First-principles data

| formula | system | functional | remark | result |
|---|---|---|---|---|
| MoO2Br* → MoO2* + Br* on Mo(111) | - | harmonic transition-state theory on rev-vdW-DF2 | this method missed its lab check on barriers | log10(k1/s⁻¹), forward step, T = 200 °C 10.3; log10(k1/s⁻¹), forward step, T = 300 °C 10.7; log10(k1/s⁻¹), forward step, T = 400 °C 11.0; log10 of the reverse reaction rate per site in s⁻¹ at unit coverages and 300 °C 8.4 |
| cyclo[C(CH2CH3)CH2CH2CH2CH2CH2]* + * → cyclo[C(CH2CH3)CH2CH2CH2CH2CH]* + H* over Ru(10-15) | - | harmonic transition-state theory on RPBE//rev-vdW-DF2 | - | log10(k1/s⁻¹), forward step, T = 200 °C 12.3; log10(k1/s⁻¹), forward step, T = 300 °C 12.5; log10(k1/s⁻¹), forward step, T = 400 °C 12.6; log10 of the reverse reaction rate per site in s⁻¹ at unit coverages and 300 °C 5.3 |
| surface reaction WO2(CH3)Cl(ads) + H(ads) → WO2Cl(ads) + CH4(ads) on W(110) | - | harmonic transition-state theory on rev-vdW-DF2 | this method missed its lab check on barriers; the saddle is only one stage's, and another may be higher; DFT didn't follow the whole path | log10 k_fwd (s⁻¹ per site, unit coverages) at 200 °C -1.4; log10 k_fwd (s⁻¹ per site, unit coverages) at 300 °C 1.1; log10 k_fwd (s⁻¹ per site, unit coverages) at 400 °C 2.9; log10 of the reverse reaction rate per site in s⁻¹ at unit coverages and 300 °C 1.9 |
| dissociation of adsorbed MoO2Br into MoOBr* and O* on Si-terminated t-MoSi2(112) (tetragonal) | - | harmonic transition-state theory on optB88-vdW//rev-vdW-DF2 | the same calculation in rev-vdW-DF2 missed its lab check on barriers; the surface itself rearranges | log10(k1/s⁻¹), forward step, T = 200 °C 2.1; log10(k1/s⁻¹), forward step, T = 300 °C 4.0; log10(k1/s⁻¹), forward step, T = 400 °C 5.3 |
| SiCl3* → SiCl2* + Cl* on Rh(111) | - | harmonic transition-state theory on optB88-vdW//rev-vdW-DF2 | the same calculation in rev-vdW-DF2 missed its lab check on barriers | log10(k1/s⁻¹), forward step, T = 200 °C 11.0; log10(k1/s⁻¹), forward step, T = 300 °C 11.2; log10(k1/s⁻¹), forward step, T = 400 °C 11.4; log10 of the reverse reaction rate per site in s⁻¹ at unit coverages and 300 °C 5.6 |
| AlCl3* + CuI* → AlCl3I* + Cu* step on the (001) surface of θ-CuAl2 with Al termination | - | harmonic transition-state theory on RPBE//rev-vdW-DF2 | - | log10 k_fwd (s⁻¹ per site, unit coverages) at 200 °C 1.7; log10 k_fwd (s⁻¹ per site, unit coverages) at 300 °C 3.5; log10 k_fwd (s⁻¹ per site, unit coverages) at 400 °C 4.8 |
| SiH(CH3)2* → Si(CH3)2* + H* on Cu(111) | - | harmonic transition-state theory on rev-vdW-DF2 | this method missed its lab check on barriers | log10(k1/s⁻¹), forward step, T = 200 °C 10.7; log10(k1/s⁻¹), forward step, T = 300 °C 11.3; log10(k1/s⁻¹), forward step, T = 400 °C 11.7; log10 of the reverse reaction rate per site in s⁻¹ at unit coverages and 300 °C 11.6 |
| reaction TiCpNCl* → TiCpN* + Cl* on N/Ti-terminated TiN(100) | - | harmonic transition-state theory on rev-vdW-DF2 | this method missed its lab check on barriers | log10(k1/s⁻¹), forward step, T = 200 °C 0.7; log10(k1/s⁻¹), forward step, T = 300 °C 2.9; log10(k1/s⁻¹), forward step, T = 400 °C 4.4; log10 of the reverse reaction rate per site in s⁻¹ at unit coverages and 300 °C 10.1 |
| decomposition of adsorbed Ir(CH2CHCH2)(CO) to adsorbed Ir(CO) and adsorbed CH2CHCH2 on the Ir(211) surface | - | harmonic transition-state theory on r²SCAN+rVV10//rev-vdW-DF2 | the same calculation in rev-vdW-DF2 missed its lab check on barriers | log10(k1/s⁻¹), forward step, T = 200 °C 11.6; log10(k1/s⁻¹), forward step, T = 300 °C 11.8; log10(k1/s⁻¹), forward step, T = 400 °C 11.9; log10 of the reverse reaction rate per site in s⁻¹ at unit coverages and 300 °C 7.6 |
| bond cleavage in CHCHCHCC* yielding CCHCHCC* and H* on the Mo/N-terminated (001) facet of β-phase Mo2N | - | harmonic transition-state theory on r²SCAN+rVV10//rev-vdW-DF2 | the same calculation in rev-vdW-DF2 missed its lab check on barriers | log10(k1/s⁻¹), forward step, T = 200 °C 3.4; log10(k1/s⁻¹), forward step, T = 300 °C 5.2; log10(k1/s⁻¹), forward step, T = 400 °C 6.5; log10 of the reverse reaction rate per site in s⁻¹ at unit coverages and 300 °C 6.6 |
| the reaction I2* → 2 I* on Al-terminated γ-TiAl(110) | - | harmonic transition-state theory on RPBE//rev-vdW-DF2 | the saddle is mainly another motion than the bond's breaking | log10(k1/s⁻¹), forward step, T = 200 °C 10.5; log10(k1/s⁻¹), forward step, T = 300 °C 10.8; log10(k1/s⁻¹), forward step, T = 400 °C 11.0; log10 of the reverse reaction rate per site in s⁻¹ at unit coverages and 300 °C -2.2; log10 of the reactive sticking probability at 300 °C 0.0 |
| *SiH3CH2CHCH2 → *SiH2CH2CHCH2 + *H on NiSi2(111) (Si-terminated) | - | harmonic transition-state theory on optB88-vdW//rev-vdW-DF2 | the same calculation in rev-vdW-DF2 missed its lab check on barriers | log10(k1/s⁻¹), forward step, T = 200 °C 4.1; log10(k1/s⁻¹), forward step, T = 300 °C 5.5; log10(k1/s⁻¹), forward step, T = 400 °C 6.4; log10 of the reverse reaction rate per site in s⁻¹ at unit coverages and 300 °C 0.7; log10 of the reactive sticking probability at 300 °C -3.5 |
| reaction Hf(N(CH3)2)(NH)* → Hf(HN(CH3)2)N* on Hf/N-terminated HfN(100) | - | harmonic transition-state theory on r²SCAN+rVV10//rev-vdW-DF2 | the same calculation in rev-vdW-DF2 missed its lab check on barriers; the program warned about an electronic state | log10(k1/s⁻¹), forward step, T = 200 °C -9.9; log10(k1/s⁻¹), forward step, T = 300 °C -5.7; log10(k1/s⁻¹), forward step, T = 400 °C -2.8; log10(k_rev/s⁻¹) at 300 °C 8.5 |
| CHCCH* dissociation into CHC* and CH* on the Ni/Si-terminated NiSi(111) surface | - | harmonic transition-state theory on r²SCAN+rVV10//rev-vdW-DF2 | the same calculation in rev-vdW-DF2 missed its lab check on barriers; the barrier may be too low, as DFT didn't follow the whole path | log10(k1/s⁻¹), forward step, T = 200 °C -6.3; log10(k1/s⁻¹), forward step, T = 300 °C -2.9; log10(k1/s⁻¹), forward step, T = 400 °C -0.5; log10 of the reverse reaction rate per site in s⁻¹ at unit coverages and 300 °C 2.7 |
| CCN* dissociation into CN* and C* on the Al-terminated Al3Ta(110) surface | - | harmonic transition-state theory on rev-vdW-DF2 | this method missed its lab check on barriers; the saddle has no imaginary mode on a rigid slab; the barrier may be too low, as DFT didn't follow the whole path | log10(k1/s⁻¹), forward step, T = 200 °C -8.7; log10(k1/s⁻¹), forward step, T = 300 °C -5.0; log10(k1/s⁻¹), forward step, T = 400 °C -2.3; log10 of the reverse reaction rate per site in s⁻¹ at unit coverages and 300 °C 5.8 |
| *CHNH2 → *CHNH + *H on NbSi2(10-12) (Si-terminated) | - | harmonic transition-state theory on rev-vdW-DF2 | this method missed its lab check on barriers; the surface itself rearranges | log10(k1/s⁻¹), forward step, T = 200 °C 4.7; log10(k1/s⁻¹), forward step, T = 300 °C 6.2; log10(k1/s⁻¹), forward step, T = 400 °C 7.3; log10 of the reverse reaction rate per site in s⁻¹ at unit coverages and 300 °C 2.2 |
| the reaction Ir(CH3)F5* → IrF5* + CH3* on Al/Ir-terminated IrAl(110) | - | harmonic transition-state theory on optB88-vdW//rev-vdW-DF2 | the same calculation in rev-vdW-DF2 missed its lab check on barriers; only an estimate, as no saddle converged | log10(k1/s⁻¹), forward step, T = 200 °C 1.4; log10(k1/s⁻¹), forward step, T = 300 °C 3.4; log10(k1/s⁻¹), forward step, T = 400 °C 4.8; log10 of the reverse reaction rate per site in s⁻¹ at unit coverages and 300 °C -7.6 |
| CH3N(CH2)CHCN(CH2)CH3(ads) → CH3N(CH2)CCHN(CH2)CH2(ads) + H(ads) on Ni-terminated δ-Ni2Si(100) (axes b < a < c) | - | harmonic transition-state theory on rev-vdW-DF2 | this method missed its lab check on barriers; the barrier may be too low, as DFT didn't follow the whole path | log10(k1/s⁻¹), forward step, T = 200 °C 3.0; log10(k1/s⁻¹), forward step, T = 300 °C 4.6; log10(k1/s⁻¹), forward step, T = 400 °C 5.7; log10 of the reverse reaction rate per site in s⁻¹ at unit coverages and 300 °C 6.4 |
| Al(Me-amd)Cl* → AlCl* + Me-amd* on the Al/Sc-terminated Al3Sc(111) surface | Me-amd: N,N'-dimethylacetamidinate | harmonic transition-state theory on RPBE//rev-vdW-DF2 | - | log10(k1/s⁻¹), forward step, T = 200 °C 4.3; log10(k1/s⁻¹), forward step, T = 300 °C 5.5; log10(k1/s⁻¹), forward step, T = 400 °C 6.4; log10 of the reverse reaction rate per site in s⁻¹ at unit coverages and 300 °C 13.1 |
| elementary step *SiClF3 → *SiClF2 + *F on the Si/Ti-terminated (131) facet of TiSi2 (C54 structure, a < b < c) | - | harmonic transition-state theory on r²SCAN+rVV10//rev-vdW-DF2 | the same calculation in rev-vdW-DF2 missed its lab check on barriers; DFT didn't follow the whole path | log10(k1/s⁻¹), forward step, T = 200 °C 9.7; log10(k1/s⁻¹), forward step, T = 300 °C 10.2; log10(k1/s⁻¹), forward step, T = 400 °C 10.5; log10 of the reverse reaction rate per site in s⁻¹ at unit coverages and 300 °C -5.6; log10 of the reactive sticking probability at 300 °C -0.3 |
| reaction HBr* → Br* + H* on Si-terminated ZrSi2(021) (axes c < a < b) | - | harmonic transition-state theory on RPBE//rev-vdW-DF2 | the saddle is mainly another motion than the bond's breaking; the reactant is unbound in this method, so this means little | log10(k1/s⁻¹), forward step, T = 200 °C 12.5; log10(k1/s⁻¹), forward step, T = 300 °C 12.6; log10(k1/s⁻¹), forward step, T = 400 °C 12.7 |
| decomposition of adsorbed CHCHC to adsorbed CHCC and adsorbed H on the nitrogen-terminated (10-11) face of ε-TaN | - | harmonic transition-state theory on RPBE//rev-vdW-DF2 | a much lower path may exist | log10(k1/s⁻¹), forward step, T = 200 °C -2.5; log10(k1/s⁻¹), forward step, T = 300 °C 0.4; log10(k1/s⁻¹), forward step, T = 400 °C 2.4; log10 of the reverse reaction rate per site in s⁻¹ at unit coverages and 300 °C -4.7 |
| the reaction cyclo[CCHCHCHCH]* → CHCHCHCHC* on Si-terminated TiSi(210) (axes b < c < a) | - | harmonic transition-state theory on rev-vdW-DF2 | this method missed its lab check on barriers; a much lower path may exist | log10(k1/s⁻¹), forward step, T = 200 °C -4.0; log10(k1/s⁻¹), forward step, T = 300 °C -0.9; log10(k1/s⁻¹), forward step, T = 400 °C 1.2; log10(k_rev/s⁻¹) at 300 °C 1.1 |
| *CH3CCHCCH2 → *CH3CCHCCH + *H on the Co/Si-terminated CoSi(100) facet | - | harmonic transition-state theory on optB88-vdW//rev-vdW-DF2 | the same calculation in rev-vdW-DF2 missed its lab check on barriers | log10(k1/s⁻¹), forward step, T = 200 °C 10.4; log10(k1/s⁻¹), forward step, T = 300 °C 10.8; log10(k1/s⁻¹), forward step, T = 400 °C 11.2; log10 of the reverse reaction rate per site in s⁻¹ at unit coverages and 300 °C 9.6 |